compound	symmetry	theory	volume [Å³/atom]
LiLu2S3	Immm	r²SCAN	19.1